Calculated properties

Calculations on hexagonal Fe3 Si1 Ta2 (P6_3/mmc) with r²SCAN yield a position of the reflectivity dip of 550 nm and a dip reflectivity R_dip of 53 %.
With r²SCAN, we obtain for cubic In1 La1 Mg2 (F-43m) a CIE 1976 lightness of 84, a redness (a*) of -1, a b* value of -4 and a CIELAB chroma of 4.
With r²SCAN, we obtain for monoclinic Ga4 Hf3 Pd2 (C2/m) an electronic DOS at the Fermi energy of 0.63 per eV per atom.
Calculations on triclinic O14 Pu3 Rb2 Te2 (P-1) with r2SCAN+U yield a magnetization of 0.19 T.
With r²SCAN, we obtain for Ca2CuFeO3Se (P4/nmm) a per-atom electron population of the occupied Se(4p) states of 5.1 and a VBM-referenced center of mass of the occupied Se 4p partial DOS of -3.68 eV.
Calculations on monoclinic Ce1 K3 O9 Pu2 (Cm) with r²SCAN yield a net spin magnetic moment including spin–orbit interaction of 4.73 μB per formula unit.
With r²SCAN, we obtain for TiP (P63/mmc) an electronic DOS at the Fermi energy of 0.74 per eV per atom.
With HSE06, we obtain for monoclinic Cu4 Fe1 Ge2 S7 (C2) a computed bandgap energy of 1.85 eV.
Calculations on Sr2YSe3 (P-3m1) with r2SCAN+rVV10 yield a cell volume per atom of 27.6 Å³/atom.
With r²SCAN, we obtain for orthorhombic Ir5 Mn1 Sc6 (Cmmm) a formation energy of -0.95 eV per atom.
Calculations on orthorhombic In3 Y2 Zn3 (Pmmm) with r²SCAN yield a stiffness coefficient c11 of 112 GPa, a stiffness coefficient c12 of 43.7 GPa, a stiffness coefficient c13 of 43.8 GPa, a stiffness coefficient c22 of 115 GPa, a stiffness coefficient c23 of 47.8 GPa and a stiffness coefficient c33 of 115 GPa.
Calculations on orthorhombic Ba4 I3 P1 (Cmmm) with HSE06 yield a computed bandgap energy of 0.00 eV.